DFT results

Crystal  Symmetry  Case  Functional  Remark  Result
InGaZnO<sub>4</sub> in the amorphous phase  -  O atom (of a hydroxyl; neighbours Zn at 1.93 Å (which has 4 O), In at 2.08 Å (6 O); H at 0.986 Å; 0.99 Å from the defect) at interstitial H (charge +1; as a hydroxyl; nearest metals Zn at 2.5 Å, In at 2.6 Å, Ga at 3.0 Å, In at 3.0 Å and In at 3.2 Å)  LAK ΔSCF on r2SCAN geometries  a learned potential made the glass; includes a lasting rearrangement of the glass; without the cell's charged background, about 0.2 eV higher per unit of positive charge  oxygen 1s core-level binding energy minus its mean value in the film without defects 1.12 eV
monoclinic HfO<sub>2</sub>(-111) hydroxylated to 2.3 bridged and 2.3 terminal OH groups/nm²  -  O atom (in C4H10O3P; bonded to P, and to Hf of the surface; one of 2 alike) of reacted BuPO3H2 (split into C4H10O3P (on Hf) and H (on O)), areal coverage of 0.76 per square nanometer  PBEsol ΔSCF on r2SCAN+rVV10 geometries  not checked against measurements; other products may be lower  core-level O 1s binding-energy shift (relative to O bonded to P in gaseous BuPO3H2) -0.45 eV
monoclinic zirconium oxide  -  Ge substitutional on Zr, charge -2, atom: O with 1 Ge at 1.96 Å and 2 Zr at 2.03 to 2.13 Å, 2.0 Å from the defect  PBEsol ΔSCF on r2SCAN geometries  such values missed their lab check  O 1s binding energy shift with respect to the corresponding site in the pristine bulk -0.45 eV; O 1s binding energy minus its site-averaged value in the defect-free lattice -0.68 eV
orthorhombic HfO<sub>2</sub>(100) slab supported on non-crystalline SiO<sub>2</sub>  -  O atom (bonded to 2 Si at 1.60 to 1.63 Å with an angle of 138°; 2.0 Å into the amorphous SiO2 from the interface) in a stack  HSE06 ΔSCF  atoms' shifts narrowly missed their lab check; one small model of the interface; includes this model's interface dipole  O 1s XPS chemical shift referenced to the mean line in the interior of the orthorhombic HfO<sub>2</sub> 1.02 eV
α-quartz silicon dioxide  P3<sub>2</sub>21  S–Mg complex (S<sub>O</sub>–Mg<sub>Si</sub>), charge 0, atom: O with 1 Si at 1.68 Å, 1 S at 1.74 Å and 1 Mg at 2.06 Å, 1.3 Å from the defect  PBEsol ΔSCF on r2SCAN geometries  such values missed their lab check  change in oxygen 1s binding energy from its perfect-crystal value 0.70 eV
a-Al<sub>2</sub>O<sub>3</sub> with W(110) top and bottom electrodes  -  O atom (bonded to 3 Al at 1.78 to 1.88 Å; 5.2 Å into the amorphous Al2O3 from the electrode's outer plane) in a stack  r2SCAN ΔSCF  atoms' shifts narrowly missed their lab check; one small model of the interface; the stack has a lower, rebuilt form; the shift's zero is unsure by a few tenths of an eV  core-level shift (CLS) of O 1s from its mean binding energy in amorphous Al<sub>2</sub>O<sub>3</sub> between 3 and 5.5 Å from the metal 0.63 eV
amorphous indium gallium zinc oxide with an atomic ratio of In:Ga:Zn = 2:2:1  -  O atom (of a hydroxyl; neighbours Ga at 1.87 Å (which has 4 O), In at 2.21 Å (5 O); H at 0.978 Å; 0.98 Å from the defect) at interstitial H (charge -1; as a hydroxyl; nearest metals Ga at 2.5 Å, In at 2.7 Å, Ga at 3.2 Å, In at 3.2 Å and Ga at 3.5 Å)  HSE06 ΔSCF on r2SCAN geometries  a learned potential made the glass; it may ionize in a larger cell; metals trap two of the electrons, and in HSE06 such forms are almost never as stable as charge +1; includes a lasting rearrangement of the glass; without the cell's charged background, about 0.2 eV higher per unit of positive charge  oxygen 1s core-level binding energy minus its mean value in the film without defects 1.62 eV
amorphous indium gallium zinc oxide with an atomic ratio of In:Ga:Zn = 5:1:6  -  O atom (neighbours Ga at 1.84 Å (which has 4 O), In at 2.13 Å (6 O), In at 2.27 Å (6 O); 3.88 Å from the defect) at an O vacancy holding one H (charge +1; as H on metal; the missing O was bonded to 1 In, 1 Ga and 1 Zn; nearest metals Ga at 1.8 Å, Zn at 2.0 Å, In at 2.5 Å, Zn at 3.3 Å and In at 3.8 Å)  r2SCAN ΔSCF  not checked against measurements; a learned potential made the glass; without the cell's charged background, about 0.2 eV higher per unit of positive charge  oxygen 1s core-level binding energy minus its mean value in the film without defects 0.11 eV
Al-doped HfO2/SiO2 on Si(001)  -  mean line of the regular O atoms inside the amorphous SiO2 on the channel's lower face in a stack  HSE06 ΔSCF  one small model of the interface; includes this model's interface dipole  O 1s binding energy shift with respect to the average peak position within the amorphous SiO<sub>2</sub> on the upper surface of the channel 0.17 eV
amorphous Ga-Zn oxide (Ga:Zn = 5:1)  -  O atom (of a hydroxyl; neighbours Ga at 1.90 Å (which has 4 O), Ga at 1.93 Å (5 O); H at 0.996 Å; 1.0 Å from the defect) at an O vacancy holding two H (charge +2; as one H on metal and a hydroxyl; the missing O was bonded to 2 Ga and 2 Zn; nearest metals Ga at 1.8 Å, Zn at 2.2 Å, Ga at 2.3 Å, Zn at 2.5 Å and Ga at 3.2 Å)  LAK ΔSCF on r2SCAN geometries  a learned potential made the glass; without the cell's charged background, about 0.2 eV higher per unit of positive charge  oxygen 1s core-level binding energy minus its mean value in the film without defects 1.09 eV
TiN(111)/o-Hf<sub>0.5</sub>Zr<sub>0.5</sub>O<sub>2</sub>/TiN(111) capacitor with 5.6 excess O atoms/nm²  -  O atom (bonded to 1 B at 1.49 Å, 3 Hf at 2.17 to 2.27 Å and 1 Zr at 2.65 Å; bonded to the added B; 2.6 Å into the orthorhombic Hf0.5Zr0.5O2 from the electrode's outer plane that the polarization points towards) at interstitial B (1.6 Å into the orthorhombic Hf0.5Zr0.5O2 from the electrode's outer plane that the polarization points towards) in a stack  PBEsol ΔSCF on r2SCAN geometries  atoms' shifts narrowly missed their lab check; one small model of the interface; the oxide has a head-to-head domain wall; includes a wider rearrangement of the stack; atoms move off their sites; a final state screened by an electron from the metal, up to 1 eV under the poorly screened one  O 1s core-level shift relative to the same atom in the defect-free structure 0.59 eV; initial-state contribution to the O 1s core-level shift relative to the same atom without the defect 0.28 eV; core-hole screening contribution to the O 1s shift with respect to the same atom in the absence of the defect 0.31 eV
In<sub>2</sub>O<sub>3</sub> in the amorphous phase  -  O atom (neighbours In at 1.99 Å (which has 5 O), In at 2.06 Å (6 O), In at 2.11 Å (6 O)), undefected host, quenched structure no. 3  r2SCAN ΔSCF  not checked against measurements; a learned potential made the glass  oxygen 1s core-level binding energy minus its mean value in the film without defects -0.40 eV
alpha-Al2O3  R-3c  Pd on Al's site, charge +1, atom: O with 3 Al at 1.86 to 1.98 Å and 1 Pd at 1.98 Å, 2.0 Å from the defect  HSE06 ΔSCF on r2SCAN geometries  such values missed their lab check  change in oxygen 1s binding energy from its perfect-crystal value 0.54 eV
pristine Mo(110)  -  O atom (bonded to C, and to 2 Mo of the surface) of intact adsorbed CO, areal coverage of 0.89 per square nanometer  PBEsol ΔSCF on r2SCAN+rVV10 geometries  not checked against measurements  O 1s CLS vs. C-bonded O in gas-phase CO (WF of the adsorbate-free surface added) -6.18 eV
SiO<sub>2</sub> film on the Si(110) substrate  -  O atom (bonded to 2 Si at 1.61 to 1.64 Å with an angle of 137°; 2.6 Å from the defect's centre; 5.4 Å into the amorphous SiO2 from the interface) at an O vacancy (charge 0; 4.7 Å into the amorphous SiO2 from the interface) in a stack  PBEsol ΔSCF on HSE06 geometries  atoms' shifts narrowly missed their lab check; one small model of the interface  O 1s core-level shift with respect to the mean binding energy in the interior of a-SiO<sub>2</sub> without the defect -0.12 eV; O 1s binding energy shift due to initial-state effects, relative to the line averaged over the interior of the amorphous SiO<sub>2</sub> before the defect is introduced 0.12 eV; final-state term in ΔE<sub>B</sub>(O 1s), taking the interior mean of the defect-free amorphous SiO<sub>2</sub> as zero -0.24 eV
1L MoS<sub>2</sub> covered by amorphous HfO<sub>2</sub>  -  O atom (bonded to 5 Hf at 2.13 to 2.79 Å; 2.3 Å from the defect's centre; 6.1 Å into the amorphous HfO2 from the interface) at an O vacancy (charge +2; 6.1 Å into the amorphous HfO2 from the interface) in a stack  r2SCAN ΔSCF on HSE06+D3(BJ) geometries  atoms' shifts narrowly missed their lab check; one small model of the interface; includes a wider rearrangement of the stack  O 1s core-level shift relative to the same atom in the defect-free structure 0.45 eV